Relaxed structures from a DFT study of Ta on Si's site at the Si core of the basal 90° Shockley partial in SiC (P63mc)

They can include metastable forms and reference structures, such as a clean host or a free molecule. Learned potentials proposed many of the starting structures, and made any amorphous part.

The defect in the dipole's cell (C448Si447Ta, net moment 1 μB), relaxed in r2SCAN:
896
Lattice="19.5304 -20.1947 -1.4829 17.7455 20.1947 1.5496 0 0 12.3107" pbc="T T T"
C 7.013 -2.979 -0.083
Si 5.335 -2.253 -0.101
C 19.104 -17.97 -0.022
Si 20.901 -17.345 -0.027
C 20.984 -15.45 -0.005
C 15.687 -15.427 0
Si 17.461 -14.803 0.001
Si 22.776 -14.826 -0.001
C 17.498 -12.909 0.018
C 22.815 -12.92 0.024
Si 15.734 -12.279 0.02
Si 21.041 -12.286 0.023
Si 26.389 -12.313 0.045
C 10.429 -10.417 0.026
C 15.736 -10.399 0.036
C 21.053 -10.389 0.04
Si 13.962 -9.782 0.036
Si 19.272 -9.76 0.042
Si 24.621 -9.745 0.047
C 8.649 -7.951 0.006
Si 10.421 -7.358 0.038
C 31.82 -5.325 0.032
Si 6.936 -4.852 -0.032
Si 28.199 -4.577 0.044
C 33.742 -2.814 0.006
C 28.21 -2.564 0.028
Si 31.976 -2.154 0
C 26.4 -10.394 0.05
C 13.942 -7.902 0.052
C 19.252 -7.863 0.058
C 24.62 -7.824 0.059
C 29.975 -7.825 0.052
Si 15.696 -7.26 0.06
Si 21.024 -7.229 0.062
Si 26.405 -7.173 0.061
C 10.413 -5.508 0.062
C 15.645 -5.376 0.082
C 20.972 -5.337 0.078
C 26.396 -5.243 0.071
Si 12.14 -4.82 0.083
Si 17.393 -4.728 0.084
Si 22.741 -4.689 0.082
C 12.085 -2.934 0.13
C 17.277 -2.835 0.105
C 22.626 -2.795 0.103
Si 15.481 -2.219 0.118
Si 20.795 -2.186 0.102
Si 26.259 -2.067 0.1
C 15.254 -0.334 0.145
C 20.578 -0.303 0.119
Si 18.77 0.324 0.116
Si 24.109 0.403 0.139
Si 10.322 -2.408 0.156
C 26.004 -0.18 0.208
Si 13.427 0.278 0.194
C 9.898 -0.574 0.452
C 8.31 -0.558 1.101
Si 7.892 -2.391 1.442
C 2.933 -0.317 1.419
Si 4.761 0.293 1.369
C 4.939 2.185 1.433
Si 6.778 2.768 1.44
Si 18.246 -17.332 1.521
C 23.657 -15.47 1.534
C 18.328 -15.441 1.537
Si 14.832 -14.777 1.541
Si 20.11 -14.811 1.538
Si 7.768 -7.35 1.538
C 7.781 -5.494 1.521
C 4.44 -2.875 1.45
Si 2.716 -2.213 1.456
Si 34.676 -2.186 1.541
C 34.887 -0.293 1.517
Si 36.688 0.333 1.517
Si 31.443 0.379 1.508
C 31.585 2.267 1.533
Si 33.358 2.879 1.534
Si 28.166 3.008 1.537
C 6.82 4.677 1.495
Si 10.43 10.438 1.544
C 15.801 12.309 1.533
C 21.101 12.285 1.535
Si 17.586 12.932 1.53
Si 22.873 12.888 1.535
Si 12.246 12.969 1.53
C 17.647 14.824 1.51
C 22.91 14.764 1.513
Si 14.106 15.482 1.51
Si 19.438 15.453 1.504
C 19.558 17.35 1.475
Si 17.815 17.996 1.479
C 14.857 -12.895 1.557
C 20.151 -12.912 1.558
C 25.488 -12.944 1.577
Si 13.09 -12.274 1.558
Si 18.382 -12.283 1.56
Si 23.712 -12.294 1.568
C 13.088 -10.407 1.571
C 18.389 -10.394 1.577
C 23.726 -10.387 1.582
Si 11.313 -9.808 1.568
Si 16.613 -9.766 1.578
Si 21.943 -9.753 1.582
Si 27.292 -9.746 1.592
C 11.303 -7.946 1.578
C 16.589 -7.876 1.596
C 21.931 -7.847 1.597
C 27.299 -7.816 1.597
Si 13.054 -7.299 1.593
Si 18.352 -7.243 1.6
Si 23.71 -7.205 1.601
Si 29.083 -7.172 1.591
C 13.02 -5.425 1.618
C 18.296 -5.355 1.619
C 23.673 -5.304 1.614
C 29.102 -5.234 1.584
Si 9.544 -4.918 1.602
Si 14.753 -4.753 1.626
Si 20.055 -4.713 1.621
Si 30.942 -4.674 1.573
Si 25.454 -4.637 1.617
C 19.935 -2.82 1.638
C 31.031 -2.785 1.552
C 25.371 -2.731 1.636
Si 18.125 -2.202 1.643
Si 23.501 -2.152 1.638
Si 29.257 -2.085 1.597
C 29.721 -0.275 1.573
Si 21.437 0.343 1.646
C 10.509 2.085 1.648
C 15.936 2.202 1.643
C 21.251 2.232 1.628
C 26.419 2.406 1.63
Si 12.302 2.769 1.644
Si 17.699 2.838 1.629
Si 22.987 2.881 1.628
C 12.236 4.672 1.602
C 17.613 4.727 1.603
C 22.92 4.764 1.6
C 28.179 4.862 1.553
Si 8.626 5.288 1.561
Si 14.019 5.332 1.599
Si 19.377 5.367 1.598
Si 24.664 5.435 1.59
Si 29.946 5.444 1.552
C 8.636 7.22 1.555
C 13.991 7.24 1.576
C 19.338 7.259 1.578
C 24.642 7.304 1.576
C 29.953 7.316 1.567
Si 12.204 7.864 1.568
Si 17.558 7.88 1.575
Si 22.868 7.897 1.575
Si 28.179 7.919 1.567
C 12.207 9.778 1.551
C 17.551 9.771 1.556
C 22.856 9.768 1.561
Si 15.777 10.407 1.551
Si 21.089 10.398 1.555
Si 26.398 10.38 1.566
C 9.559 -3.087 1.666
C 14.652 -2.86 1.655
Si 12.868 -2.261 1.678
C 17.919 -0.316 1.655
C 23.267 -0.271 1.662
Si 16.105 0.309 1.673
C 12.577 -0.378 1.76
Si 10.705 0.185 1.891
Si 26.656 0.582 1.872
Si 7.493 0.207 2.749
C 5.622 -0.359 2.879
Si 28.865 0.558 2.934
Si 6.936 -4.852 3.046
C 7.013 -2.979 2.994
Si 5.335 -2.253 2.977
C 32.274 -0.268 3.045
Si 2.076 0.322 2.968
C 7.685 2.106 2.969
C 2.242 2.214 2.99
Si 4.056 2.827 2.981
Si 5.93 5.333 3.035
C 20.291 14.808 3.048
Si 22.072 15.423 3.043
Si 16.783 15.465 3.046
C 16.901 17.362 3.024
C 19.105 -17.969 3.057
Si 20.902 -17.345 3.052
C 20.984 -15.45 3.073
C 15.689 -15.425 3.077
Si 17.462 -14.802 3.079
Si 22.776 -14.826 3.077
C 17.499 -12.908 3.096
C 22.815 -12.92 3.101
Si 15.735 -12.277 3.099
Si 21.041 -12.286 3.101
Si 26.389 -12.314 3.123
C 10.428 -10.416 3.104
C 15.736 -10.397 3.114
C 21.053 -10.39 3.117
C 26.4 -10.395 3.128
Si 13.962 -9.781 3.114
Si 19.272 -9.76 3.119
Si 24.62 -9.747 3.125
C 8.649 -7.95 3.083
C 13.941 -7.902 3.13
C 19.252 -7.863 3.136
C 24.617 -7.829 3.137
C 29.975 -7.825 3.131
Si 10.421 -7.357 3.116
Si 15.696 -7.26 3.138
Si 21.024 -7.229 3.139
Si 26.4 -7.177 3.139
C 10.414 -5.508 3.139
C 26.386 -5.255 3.148
C 31.821 -5.324 3.116
Si 28.183 -4.582 3.128
C 33.749 -2.817 3.088
C 28.174 -2.618 3.111
Si 31.987 -2.151 3.084
Si 34.055 0.348 3.061
C 34.209 2.239 3.07
C 29.011 2.408 3.074
Si 9.544 2.693 3.139
Si 30.769 2.946 3.075
C 9.527 4.627 3.118
C 14.934 4.71 3.143
C 20.273 4.739 3.139
C 25.541 4.84 3.133
C 30.813 4.818 3.089
Si 11.32 5.297 3.131
Si 16.707 5.354 3.138
Si 22.028 5.385 3.135
Si 27.3 5.466 3.098
C 11.31 7.22 3.109
C 16.67 7.252 3.116
C 21.994 7.27 3.116
C 27.294 7.327 3.105
Si 9.531 7.866 3.094
Si 14.884 7.872 3.112
Si 20.218 7.885 3.114
Si 25.519 7.914 3.111
C 9.537 9.789 3.083
C 14.883 9.772 3.093
C 20.207 9.769 3.096
C 25.511 9.775 3.105
Si 13.106 10.415 3.088
Si 18.438 10.404 3.091
Si 23.738 10.388 3.097
C 13.129 12.326 3.073
C 18.459 12.3 3.072
C 23.74 12.261 3.079
Si 14.923 12.943 3.069
Si 20.235 12.919 3.069
C 14.98 14.839 3.052
C 15.645 -5.376 3.16
C 20.971 -5.337 3.155
Si 12.14 -4.82 3.161
Si 17.392 -4.728 3.161
Si 22.741 -4.689 3.157
C 12.085 -2.934 3.208
C 17.277 -2.836 3.181
C 22.627 -2.794 3.173
Si 10.322 -2.408 3.233
Si 15.481 -2.219 3.195
Si 20.796 -2.185 3.175
Si 26.233 -2.075 3.191
C 15.253 -0.334 3.221
C 20.586 -0.302 3.182
Si 18.772 0.324 3.186
Si 24.056 0.373 3.236
C 13.243 2.171 3.195
C 18.603 2.216 3.17
C 23.863 2.263 3.172
Si 15.017 2.818 3.177
Si 20.354 2.853 3.163
Si 25.563 2.983 3.166
C 25.853 -0.223 3.329
Si 13.426 0.278 3.271
C 9.898 -0.574 3.529
C 8.311 -0.558 4.179
Si 4.761 0.293 4.447
C 4.44 -2.875 4.528
Si 7.892 -2.391 4.52
Si 2.716 -2.213 4.534
C 2.934 -0.317 4.498
C 29.631 -0.188 4.496
C 4.939 2.185 4.511
Si 6.778 2.768 4.518
C 18.011 19.892 4.537
Si 18.244 -17.333 4.599
C 23.657 -15.47 4.612
C 18.328 -15.441 4.615
Si 14.83 -14.778 4.619
Si 20.109 -14.812 4.616
C 14.856 -12.895 4.635
C 20.151 -12.913 4.636
Si 13.09 -12.274 4.637
Si 18.382 -12.283 4.638
Si 23.712 -12.294 4.646
C 13.087 -10.407 4.65
Si 11.313 -9.808 4.646
Si 7.768 -7.35 4.616
C 7.781 -5.494 4.599
Si 30.929 -4.661 4.65
C 31.004 -2.759 4.627
Si 34.679 -2.186 4.621
Si 29.213 -2.045 4.617
C 34.893 -0.293 4.601
Si 36.691 0.333 4.598
Si 31.421 0.385 4.56
C 31.588 2.275 4.606
Si 33.361 2.881 4.611
Si 28.163 3.029 4.623
C 6.82 4.677 4.573
C 28.175 4.875 4.632
Si 8.626 5.288 4.638
Si 29.946 5.451 4.631
C 8.636 7.22 4.632
C 29.953 7.32 4.645
Si 12.204 7.864 4.646
Si 28.178 7.921 4.646
C 12.207 9.778 4.629
C 17.55 9.771 4.634
C 22.855 9.77 4.638
Si 10.431 10.438 4.622
Si 15.777 10.407 4.629
Si 21.088 10.399 4.632
Si 26.397 10.381 4.643
C 15.801 12.309 4.611
C 21.1 12.285 4.612
Si 17.586 12.932 4.608
Si 22.872 12.888 4.613
Si 12.246 12.971 4.611
C 17.647 14.824 4.588
C 22.91 14.765 4.59
Si 14.107 15.482 4.59
Si 19.438 15.453 4.582
C 19.558 17.35 4.553
Si 17.815 17.996 4.558
C 25.488 -12.944 4.655
C 18.388 -10.394 4.655
C 23.725 -10.388 4.66
Si 16.613 -9.766 4.657
Si 21.942 -9.754 4.66
Si 27.292 -9.747 4.67
C 11.302 -7.946 4.656
C 16.589 -7.876 4.674
C 21.928 -7.85 4.675
C 27.297 -7.818 4.675
Si 13.054 -7.299 4.671
Si 18.352 -7.243 4.678
Si 23.707 -7.209 4.678
Si 29.082 -7.173 4.67
C 13.02 -5.425 4.696
C 18.296 -5.355 4.696
C 23.665 -5.309 4.692
C 29.097 -5.24 4.662
Si 9.544 -4.918 4.68
Si 14.753 -4.753 4.703
Si 20.054 -4.713 4.697
Si 25.445 -4.646 4.695
C 9.559 -3.087 4.744
C 14.653 -2.86 4.733
C 19.935 -2.82 4.712
C 25.349 -2.748 4.718
Si 18.125 -2.201 4.719
Si 23.484 -2.154 4.719
C 17.918 -0.316 4.727
Si 16.105 0.309 4.748
Si 21.411 0.341 4.729
C 10.509 2.085 4.725
C 15.935 2.202 4.719
C 21.241 2.232 4.705
C 26.425 2.394 4.702
Si 12.303 2.769 4.722
Si 17.697 2.838 4.705
Si 22.978 2.881 4.703
C 12.236 4.672 4.679
C 17.612 4.727 4.68
C 22.916 4.765 4.676
Si 14.02 5.331 4.677
Si 19.376 5.367 4.674
Si 24.658 5.438 4.667
C 13.991 7.239 4.654
C 19.338 7.26 4.655
C 24.64 7.307 4.653
Si 17.558 7.88 4.652
Si 22.867 7.898 4.652
Si 12.869 -2.261 4.756
C 12.578 -0.378 4.838
C 23.207 -0.277 4.75
Si 26.622 0.548 4.926
Si 10.706 0.185 4.968
Si 7.494 0.207 5.827
C 5.622 -0.359 5.957
Si 2.077 0.322 6.047
Si 28.815 0.556 5.968
C 7.686 2.106 6.047
C 19.103 -17.97 6.135
Si 20.901 -17.345 6.129
Si 6.936 -4.852 6.124
C 7.013 -2.979 6.072
Si 5.336 -2.253 6.055
C 32.239 -0.263 6.11
Si 34.038 0.349 6.132
C 2.242 2.214 6.068
C 34.205 2.239 6.148
C 29 2.403 6.145
Si 4.056 2.827 6.059
Si 30.761 2.942 6.149
Si 5.93 5.333 6.113
C 18.459 12.3 6.15
Si 14.923 12.943 6.148
Si 20.235 12.92 6.147
C 14.981 14.839 6.132
C 20.291 14.808 6.125
Si 22.072 15.423 6.121
Si 16.783 15.465 6.125
C 16.903 17.362 6.103
C 20.983 -15.451 6.151
C 15.686 -15.427 6.154
Si 17.46 -14.803 6.157
Si 22.776 -14.826 6.155
C 17.498 -12.909 6.174
C 22.815 -12.92 6.179
Si 15.734 -12.279 6.177
Si 21.041 -12.286 6.179
Si 26.389 -12.314 6.201
C 10.428 -10.417 6.182
C 15.736 -10.398 6.192
C 21.052 -10.391 6.195
C 26.399 -10.395 6.206
Si 13.962 -9.781 6.193
Si 19.272 -9.76 6.197
Si 24.619 -9.747 6.203
C 8.649 -7.951 6.161
C 13.942 -7.902 6.208
C 19.25 -7.864 6.214
C 24.616 -7.83 6.215
C 29.975 -7.827 6.208
Si 10.421 -7.358 6.194
Si 15.697 -7.26 6.216
Si 21.022 -7.23 6.217
Si 26.4 -7.178 6.216
C 10.414 -5.508 6.217
C 15.646 -5.376 6.238
C 20.967 -5.338 6.233
C 26.384 -5.257 6.225
C 31.816 -5.317 6.191
Si 12.14 -4.82 6.239
Si 17.393 -4.727 6.239
Si 22.736 -4.692 6.235
Si 28.179 -4.574 6.195
C 33.74 -2.812 6.163
C 28.165 -2.601 6.171
Si 31.972 -2.148 6.156
C 18.597 2.216 6.247
C 23.852 2.264 6.244
Si 9.544 2.692 6.216
Si 20.346 2.855 6.239
Si 25.556 2.977 6.233
C 9.527 4.627 6.195
C 14.934 4.71 6.221
C 20.27 4.74 6.217
C 25.537 4.838 6.205
C 30.809 4.816 6.165
Si 11.32 5.296 6.209
Si 16.708 5.354 6.216
Si 22.024 5.387 6.211
Si 27.295 5.469 6.178
C 11.31 7.22 6.187
C 16.671 7.252 6.194
C 21.993 7.272 6.193
C 27.291 7.329 6.183
Si 9.531 7.865 6.172
Si 14.884 7.872 6.19
Si 20.218 7.886 6.191
Si 25.518 7.917 6.189
C 9.537 9.789 6.161
C 14.883 9.772 6.171
C 20.207 9.769 6.174
C 25.511 9.777 6.183
Si 13.106 10.415 6.166
Si 18.438 10.404 6.169
Si 23.737 10.388 6.175
C 13.129 12.326 6.152
C 23.74 12.261 6.157
C 12.085 -2.934 6.285
C 17.279 -2.834 6.259
C 22.615 -2.8 6.252
Si 10.322 -2.408 6.311
Si 15.483 -2.219 6.273
Si 20.788 -2.185 6.253
Si 26.212 -2.073 6.262
C 15.256 -0.333 6.299
C 20.558 -0.302 6.261
Si 13.428 0.278 6.349
Si 18.76 0.324 6.264
Si 24.014 0.371 6.304
C 13.244 2.171 6.273
Si 15.018 2.818 6.255
C 25.792 -0.226 6.384
C 9.898 -0.574 6.607
C 8.311 -0.558 7.256
C 29.598 -0.187 7.534
Si 4.761 0.293 7.525
C 4.44 -2.875 7.606
Si 7.892 -2.391 7.598
Si 2.717 -2.213 7.612
C 2.935 -0.317 7.576
Si 31.394 0.385 7.633
C 4.939 2.185 7.589
Si 6.778 2.768 7.595
C 19.559 17.349 7.631
Si 17.816 17.996 7.636
C 18.013 19.892 7.617
Si 18.242 -17.333 7.676
C 23.657 -15.47 7.69
C 18.326 -15.442 7.692
Si 14.826 -14.783 7.696
Si 20.108 -14.812 7.694
C 14.854 -12.899 7.712
C 20.15 -12.913 7.714
C 25.488 -12.944 7.733
Si 13.088 -12.277 7.715
Si 18.381 -12.284 7.716
Si 23.712 -12.294 7.723
C 13.087 -10.409 7.728
C 18.388 -10.394 7.733
C 23.725 -10.388 7.738
Si 11.313 -9.809 7.724
Si 16.613 -9.767 7.735
Si 21.942 -9.754 7.738
Si 27.292 -9.747 7.748
C 11.303 -7.946 7.733
Si 7.768 -7.35 7.694
Si 13.054 -7.299 7.749
Si 29.081 -7.172 7.744
C 7.781 -5.494 7.677
C 29.094 -5.238 7.734
Si 30.926 -4.658 7.726
C 30.997 -2.757 7.703
Si 34.674 -2.185 7.695
Si 29.204 -2.041 7.672
C 34.882 -0.292 7.672
Si 36.686 0.333 7.673
C 31.579 2.272 7.681
Si 33.354 2.879 7.688
Si 28.153 3.019 7.697
C 6.82 4.677 7.65
C 28.171 4.868 7.707
Si 8.626 5.288 7.716
Si 24.656 5.442 7.739
Si 29.942 5.447 7.709
C 8.636 7.22 7.71
C 13.991 7.239 7.732
C 19.338 7.259 7.733
C 24.638 7.309 7.729
C 29.952 7.317 7.722
Si 12.204 7.863 7.724
Si 17.558 7.88 7.73
Si 22.866 7.899 7.73
Si 28.178 7.919 7.725
C 12.207 9.777 7.706
C 17.551 9.771 7.711
C 22.855 9.77 7.716
Si 10.431 10.437 7.699
Si 15.777 10.407 7.707
Si 21.088 10.399 7.71
Si 26.397 10.381 7.721
C 15.802 12.309 7.689
C 21.1 12.285 7.69
Si 17.586 12.932 7.686
Si 22.872 12.888 7.691
Si 12.244 12.974 7.687
C 17.648 14.824 7.667
C 22.91 14.765 7.668
Si 14.103 15.485 7.666
Si 19.438 15.453 7.66
C 16.589 -7.876 7.752
C 21.928 -7.85 7.753
C 27.297 -7.818 7.753
Si 18.352 -7.243 7.756
Si 23.705 -7.209 7.756
C 13.02 -5.425 7.774
C 18.296 -5.354 7.775
C 23.663 -5.311 7.771
Si 9.544 -4.918 7.757
Si 14.753 -4.753 7.781
Si 20.055 -4.712 7.777
Si 25.441 -4.648 7.769
C 9.559 -3.087 7.821
C 14.653 -2.859 7.811
C 19.936 -2.818 7.795
C 25.338 -2.753 7.792
Si 12.869 -2.261 7.833
Si 18.126 -2.2 7.8
Si 23.473 -2.153 7.794
C 17.919 -0.315 7.812
C 23.163 -0.28 7.817
Si 16.105 0.309 7.829
Si 21.388 0.341 7.802
C 10.51 2.085 7.803
C 15.935 2.202 7.798
C 21.233 2.233 7.78
C 26.41 2.396 7.768
Si 12.303 2.769 7.8
Si 17.697 2.838 7.785
Si 22.968 2.884 7.774
C 12.236 4.672 7.757
C 17.612 4.727 7.759
C 22.913 4.768 7.752
Si 14.02 5.331 7.755
Si 19.376 5.367 7.753
C 12.578 -0.378 7.915
Si 26.573 0.537 7.943
Si 10.706 0.185 8.046
Si 7.494 0.207 8.904
C 5.622 -0.359 9.035
Si 28.75 0.536 9.034
C 7.013 -2.979 9.15
Si 5.336 -2.253 9.132
Si 2.075 0.322 9.124
C 7.686 2.106 9.124
C 2.241 2.213 9.145
Si 4.056 2.827 9.137
C 19.102 -17.97 9.212
Si 20.9 -17.345 9.207
C 20.983 -15.451 9.228
C 15.685 -15.427 9.232
Si 17.459 -14.803 9.234
Si 22.775 -14.826 9.233
C 8.649 -7.952 9.239
Si 6.937 -4.852 9.201
C 33.74 -2.812 9.238
C 28.155 -2.61 9.23
Si 31.973 -2.147 9.228
C 32.235 -0.261 9.184
Si 34.035 0.35 9.207
C 34.201 2.239 9.225
C 28.989 2.383 9.215
Si 30.748 2.933 9.222
C 30.805 4.808 9.243
Si 5.93 5.333 9.191
Si 9.531 7.866 9.249
C 9.537 9.789 9.238
C 14.883 9.772 9.249
Si 13.106 10.415 9.243
Si 18.438 10.404 9.247
C 13.129 12.327 9.227
C 18.459 12.3 9.227
C 23.74 12.26 9.235
Si 14.922 12.944 9.224
Si 20.236 12.919 9.225
C 14.979 14.84 9.207
C 20.292 14.808 9.203
Si 22.073 15.423 9.199
Si 16.782 15.465 9.202
C 16.9 17.363 9.179
C 17.498 -12.909 9.252
C 22.815 -12.92 9.257
Si 15.733 -12.281 9.254
Si 21.041 -12.286 9.256
Si 26.389 -12.314 9.279
C 10.429 -10.418 9.259
C 15.735 -10.4 9.27
C 21.053 -10.39 9.273
C 26.399 -10.395 9.284
Si 13.962 -9.782 9.27
Si 19.272 -9.76 9.275
Si 24.619 -9.747 9.28
C 13.942 -7.902 9.286
C 19.252 -7.863 9.292
C 24.616 -7.829 9.292
C 29.974 -7.824 9.285
Si 10.421 -7.358 9.271
Si 15.696 -7.26 9.293
Si 21.023 -7.229 9.295
Si 26.399 -7.177 9.293
C 10.414 -5.508 9.295
C 15.646 -5.376 9.315
C 20.97 -5.336 9.312
C 26.381 -5.255 9.303
C 31.817 -5.32 9.265
Si 12.14 -4.82 9.316
Si 17.393 -4.727 9.318
Si 22.74 -4.689 9.316
Si 28.174 -4.58 9.264
C 17.278 -2.834 9.338
C 22.623 -2.793 9.339
Si 20.793 -2.183 9.337
Si 26.203 -2.07 9.323
C 18.6 2.216 9.328
C 23.841 2.267 9.312
Si 9.544 2.692 9.294
Si 15.018 2.818 9.333
Si 20.351 2.854 9.32
Si 25.54 2.993 9.292
C 9.527 4.627 9.273
C 14.934 4.71 9.299
C 20.272 4.74 9.297
C 25.533 4.848 9.276
Si 11.32 5.296 9.287
Si 16.708 5.354 9.294
Si 22.027 5.386 9.29
Si 27.298 5.459 9.257
C 11.31 7.22 9.265
C 16.67 7.252 9.272
C 21.994 7.271 9.272
C 27.293 7.323 9.263
Si 14.884 7.872 9.268
Si 20.218 7.885 9.27
Si 25.519 7.912 9.267
C 20.207 9.769 9.252
C 25.511 9.774 9.261
Si 23.738 10.387 9.253
C 12.085 -2.934 9.363
Si 10.322 -2.408 9.388
Si 15.482 -2.219 9.351
C 15.255 -0.334 9.378
C 20.573 -0.3 9.355
C 25.712 -0.239 9.383
Si 13.427 0.278 9.427
Si 18.766 0.324 9.351
Si 23.977 0.375 9.352
C 13.244 2.171 9.351
C 9.898 -0.574 9.685
C 8.311 -0.558 10.334
C 29.655 -0.24 10.509
Si 4.761 0.293 10.602
C 4.44 -2.875 10.683
Si 7.892 -2.391 10.675
Si 2.716 -2.213 10.689
Si 29.222 -2.096 10.708
C 2.934 -0.317 10.652
C 34.881 -0.292 10.748
Si 36.685 0.333 10.749
Si 31.423 0.399 10.722
C 4.939 2.185 10.666
Si 6.778 2.768 10.673
C 6.82 4.677 10.728
C 17.647 14.824 10.743
C 22.91 14.764 10.746
Si 14.103 15.485 10.742
Si 19.438 15.453 10.737
C 19.558 17.35 10.708
Si 17.814 17.996 10.712
C 18.009 19.892 10.692
Si 18.243 -17.334 10.753
C 23.657 -15.47 10.767
C 18.327 -15.442 10.77
Si 14.824 -14.787 10.774
Si 20.109 -14.812 10.771
C 14.853 -12.901 10.79
C 20.151 -12.913 10.791
C 25.488 -12.944 10.81
Si 13.089 -12.278 10.791
Si 18.382 -12.284 10.793
Si 23.712 -12.294 10.801
C 13.087 -10.409 10.804
C 18.389 -10.394 10.81
C 23.726 -10.387 10.816
Si 11.313 -9.809 10.801
Si 16.613 -9.767 10.811
Si 21.943 -9.753 10.815
Si 27.292 -9.746 10.825
C 11.303 -7.946 10.811
C 16.589 -7.876 10.829
C 21.931 -7.847 10.831
C 27.298 -7.816 10.83
Si 7.768 -7.35 10.771
Si 13.054 -7.3 10.826
Si 18.352 -7.243 10.833
Si 23.71 -7.205 10.834
Si 29.082 -7.171 10.823
C 7.781 -5.494 10.755
C 23.671 -5.304 10.85
C 29.097 -5.23 10.811
Si 9.544 -4.918 10.835
Si 30.935 -4.668 10.802
C 31.012 -2.768 10.776
Si 34.674 -2.185 10.772
Si 26.542 0.56 10.817
C 31.577 2.275 10.76
C 26.384 2.415 10.822
Si 33.353 2.881 10.766
Si 28.146 2.976 10.781
C 12.236 4.672 10.835
C 17.613 4.727 10.837
C 22.918 4.766 10.833
C 28.174 4.845 10.787
Si 8.626 5.288 10.794
Si 14.019 5.331 10.832
Si 19.377 5.367 10.832
Si 24.662 5.436 10.822
Si 29.94 5.436 10.788
C 8.636 7.22 10.788
C 13.991 7.239 10.809
C 19.338 7.259 10.811
C 24.641 7.304 10.809
C 29.951 7.31 10.801
Si 12.204 7.864 10.801
Si 17.558 7.88 10.808
Si 22.868 7.897 10.809
Si 28.179 7.917 10.802
C 12.207 9.778 10.784
C 17.551 9.771 10.789
C 22.856 9.768 10.794
Si 10.43 10.438 10.777
Si 15.777 10.407 10.784
Si 21.089 10.398 10.788
Si 26.398 10.379 10.799
C 15.802 12.309 10.766
C 21.101 12.285 10.768
Si 17.586 12.932 10.763
Si 22.873 12.888 10.769
Si 12.245 12.972 10.763
C 13.02 -5.425 10.851
C 18.296 -5.355 10.852
Si 14.753 -4.753 10.859
Si 20.055 -4.712 10.855
Si 25.452 -4.637 10.851
C 9.559 -3.087 10.899
C 14.652 -2.86 10.888
C 19.935 -2.819 10.874
C 25.364 -2.732 10.88
Si 12.868 -2.261 10.911
Si 18.126 -2.201 10.878
Si 23.491 -2.147 10.88
C 17.919 -0.316 10.892
C 23.23 -0.269 10.927
Si 16.105 0.309 10.908
Si 21.42 0.343 10.9
C 10.509 2.085 10.881
C 15.936 2.202 10.877
C 21.245 2.233 10.864
Si 12.303 2.769 10.878
Si 17.698 2.838 10.864
Si 22.981 2.883 10.855
C 12.577 -0.378 10.993
Si 10.705 0.185 11.124
Si 7.493 0.207 11.982
C 5.622 -0.359 12.112
Ta 28.639 0.204 12.164
Si 2.075 0.322 12.201
C 7.685 2.106 12.202
C 2.241 2.214 12.223
Si 4.056 2.827 12.214
C 32.241 -0.267 12.267
Si 34.04 0.347 12.287
C 34.203 2.238 12.302
C 28.982 2.326 12.306
Si 30.739 2.911 12.309
C 30.803 4.797 12.323
Si 5.93 5.333 12.268
Si 27.304 5.46 12.331
C 11.31 7.221 12.342
C 16.67 7.252 12.35
C 27.295 7.323 12.338
Si 9.53 7.866 12.327
Si 14.884 7.872 12.345
Si 20.219 7.885 12.347
Si 25.521 7.912 12.345
C 9.537 9.79 12.316
C 14.883 9.772 12.326
C 20.207 9.769 12.33
C 25.512 9.773 12.339
Si 13.106 10.415 12.32
Si 18.439 10.404 12.325
Si 23.739 10.387 12.33
C 13.129 12.326 12.304
C 18.459 12.3 12.305
C 23.74 12.26 12.312
Si 14.922 12.943 12.301
Si 20.236 12.919 12.303
C 14.98 14.84 12.284
C 20.291 14.808 12.281
Si 22.072 15.423 12.276
Si 16.782 15.465 12.279
C 16.899 17.363 12.256
C 13.244 2.171 12.429
C 18.604 2.216 12.405
C 23.867 2.272 12.401
Si 9.544 2.693 12.372
Si 15.017 2.818 12.411
Si 20.355 2.854 12.398
Si 25.568 2.978 12.384
C 9.527 4.627 12.351
C 14.934 4.71 12.377
C 20.274 4.74 12.374
C 25.545 4.837 12.363
Si 11.32 5.297 12.364
Si 16.708 5.354 12.371
Si 22.029 5.385 12.369
C 21.994 7.27 12.35
C 18.01 19.892 13.768
